DFT results

compound  space group  system  theory  remark  theoretical band-gap energy [eV]  expt.
cubic spinel ZnGa2O4  -  external pressure of 3 GPa  MN15-L  -  3.31  -
Mo3WN2  Pmm2  -  PBEsol  -  0.00  -
ordered Cs0.5Rb0.5MgCl3  Fm-3m  -  HSEsol+SOC  -  5.47  -
33R-SiC  -  biaxially strained by +3% in the (0001) plane  DD-RSH-CAM  doubtful: the result may have an error that comes from the set-up or the analysis  3.87  unstrained SiC (33R, R3m): band gap 3.0 eV (4.2 K)
SiGe7  P-4m2  -3% uniaxial strain along [110], other dimensions held  HISS  -  0.85  -
KNa2As  Pmmn  -  HSE03  -  0.48  -
InSc3SeTe5  R3m  -  rev-vdW-DF2  -  0.21  -
ZnCdS2  P-4m2  -  HSE06  -  2.37  -